First-principles data

With PBEsol on r2SCAN+rVV10 geometries, we obtain for a superlattice of alternating (001) layers of perovskite SrTiO3 and SrHfO3 (1 and 1 cation planes in turn, stress-free, space group Pc, pseudocubic axes a ≤ b) (remark: not checked against measurements; its symmetry isn't settled) an a-axis Born effective charge averaged over the Hf atoms of 5.76 e, an average Z*_bb(Hf) of 5.76 e, an average c-axis Born charge of hafnium of 6.47 e, an a-axis Born effective charge averaged over the O atoms of -2.84 e, an average Z*_bb(O) of -2.84 e and an average c-axis Born charge of oxygen of -2.96 e.
Calculations on rutile TiO2 with 5 Hf for Ti in 8 formula units (one quasi-random cell, stress-free, space group Imm2, the ideal rutile cell's axes a ≤ b) with PBEsol on r2SCAN+rVV10 geometries (remark: not checked against measurements) yield an a-axis Born effective charge averaged over the Hf atoms of 5.57 e, an average Z*_bb(Hf) of 5.57 e, an average c-axis Born charge of hafnium of 6.57 e, an a-axis Born effective charge averaged over the Ti atoms of 5.44 e, an average Z*_bb(Ti) of 5.44 e and an average c-axis Born charge of titanium of 6.75 e.